formula	symmetry	system	method	result	lab value
Sr2AsCl	R-3m	temperature: 300, mass of: Sr, mass: 40.1	Boltzmann equation in r2SCAN+rVV10, with Sr's mass set to 40.1	relative coherence contribution to the lattice thermal conductivity at 300 K (BTE, r2SCAN, one element's mass changed) 5.83 %; four-phonon scattering fraction for heat-carrying modes at 300 K from the Boltzmann transport equation with r2SCAN and an altered atomic mass for one element 19.8 %; phonon MFP at 50% κL accumulation at 300 K from the r2SCAN BTE with the atomic mass of one element modified 9.0 nm; r2SCAN phonon thermal conductivity in the a direction at 300 K from Boltzmann transport theory with one element's mass artificially altered 2.18 W m⁻¹ K⁻¹; r2SCAN lattice thermal conductivity κ_lat in the b direction at 300 K from the Boltzmann transport equation with one element's mass altered 2.18 W m⁻¹ K⁻¹; c-axis lattice thermal conductivity at 300 K from the Boltzmann transport equation in r2SCAN with the atomic mass of one element altered 1.43 W m⁻¹ K⁻¹	-
Mn3As	Cmcm, No. 63	species: O2	DFT (r2SCAN)	exothermicity of the O2 uptake reaction 7.63 eV per molecule; gravimetric O2 uptake in the first step 6.7 %	-
HgCd4Te5	R3m, No. 160	-	r2SCAN+rVV10	aa component of the lattice thermal conductivity tensor at 300 K (BTE with r2SCAN force constants) 1.55 W m⁻¹ K⁻¹; κ_lat,b (300 K, BTE, r2SCAN) 1.55 W m⁻¹ K⁻¹; c-axis phonon thermal conductivity κph at T = 300 K (Boltzmann transport equation, r²SCAN meta-GGA) 1.02 W m⁻¹ K⁻¹; r2SCAN BTE mean free path Λ50 at 50% thermal conductivity accumulation at 300 K 23.4 nm; isotopically pure average lattice thermal conductivity at 300 K (r2SCAN, BTE) 1.39 W m⁻¹ K⁻¹; fractional four-phonon contribution to the inverse lifetime of heat-carrying phonons at 300 K from Boltzmann transport theory at the r2SCAN level 37.6 %	-
SrZn2Sn2	P21/m, No. 11	-	DFT (r2SCAN)	width of the photon-energy range with indefinite permittivity 0.42 eV; chroma in the L*a*b* color space 4; lightness L* 79; red–green coordinate a* -2; CIELAB b* -4; minimum plasma energy over polarizations 1.60 eV	-
HfBe2(0001) surface	P6/mmm, No. 191	-	DFT (PBEsol)	surface formation energy 2.54 J m⁻²	-
ZnMnSi2O6	C2/c	-	derived from displacements and Berry phases for the dielectric response (r2SCAN)	lowest polar phonon frequency 81 cm^-1	-
orthorhombic Ca2Si	-	-	r2SCAN+rVV10 with independent particles and HSE06's gap	difference in optical absorption threshold between polarizations 0.50 eV; ε∞ (IPA) 12.77; maximum theoretical power conversion efficiency (PCE) of a solar absorber layer 500 nm thick 15.7 %; linear absorption coefficient at a wavelength of 589 nm 49.58 per μm	-
Ge2TeSe2	Cc, No. 9	gap: HSE06, wavelength: 589, thickness: 500	r2SCAN+rVV10 with independent particles and HSE06's gap	difference in optical absorption threshold between polarizations 0.27 eV; linear absorption coefficient at a wavelength of 589 nm 3.62 per μm; maximum theoretical power conversion efficiency (PCE) of a solar absorber layer 500 nm thick 23.1 %; ε∞ (IPA) 7.36	-
Lu2AsTe	R-3m, No. 166	-	DFT (r2SCAN)	D_calc 9.15 g cm⁻³; energy above the lowest-energy combination of other phases 26 meV per atom; E_coh per atom 5.01 eV/atom; density of states at the Fermi level 0.35 per eV per atom	-
sulvanite-type Cu3TaTe4	-	-	r2SCAN, of the electrons alone, at long wavelengths	n_max − n_min 0.000; refractive index 2.974	-
Li2CaHfF8	I-4, No. 82	-	r2SCAN+rVV10	modulus of elasticity in shear 32 GPa; Young's modulus E 86 GPa	-
CaAl2O4	P21/m, No. 11	-	DFT (r2SCAN)	E_f -3.33 eV/atom	CaAl2O4 (orthorhombic): formation enthalpy = -2326 kJ/mol
ZnTi3N2	P63/mmc, No. 194	-	DFT (PBEsol)	resistivity of a square wire of width 8 nm at 300 K 67.6 μΩ·cm	-
YMg2Au3(10-13) surface	P-3m1, No. 164	-	DFT (r2SCAN)	surface formation energy 1.01 J m⁻²	-
SnV6O12	R-3, No. 148	-	DFT (r2SCAN)	atomic volume 10.0 Å3/atom	-
Hf2AuSb3	P-4m2	-	DFT (r2SCAN)	plasma frequency anisotropy ωp,mid/ωp,max along the principal axes 1; flat-surface absorptance averaged over the solar spectrum 46 %; T_vis (daylight, 200 nm thick film) 0.00 %; −Re(ε)/Im(ε) at a wavelength of 555 nm 0.00; 555 nm reflectivity 44 %; difference in %R between polarizations (λ = 555 nm) 2 points	-